Computed values

At the GGA-PBEsol level, cubic Pt6Hf2C (Fm-3m, cubic) shows an electronic density of states near the Fermi level (within about 0.2 eV) of 0.697 states/eV per atom. According to r2SCAN+rVV10, orthorhombic InPd4Ni (Cmmm, orthorhombic) has an electronic density of states near the Fermi level (within about 0.2 eV) of 0.661 states/eV per atom, a spin polarization ratio near the Fermi energy of -46.10 % and a maximum local spin moment of 0.859 Bohr magnetons.